Simulation summary

Formula & Symmetry & Functional & Calculated minimum direct band gap [eV] \\
\hline
GaInS$_{2}$ & R3m, #160 & LDA & 0.711 \\